Calculated properties

Q: What does HSE06 give for P replacing In near the interface of Al2O3 on In-terminated InP(001) (InP side of interface 1 (upper cation-terminated (001) face, against Al2O3), 0.9 Å deep, coordinated by 2 O + 2 P) (remark: one site in one model; one charge is only metastable; a charge may be bound only by the small cell; this method missed its lab check; includes rebonding)?
A: The trap energy ET − Ev in InP band-edge reference, vertical transition +1 → +2 is 0.15 eV, the energy gained by relaxing the defect in charge state +2 from the geometry of charge state +1 is 1.23 eV and the mass-weighted distortion ΔQ (+2/+1) is 18.9 amu^½ Å.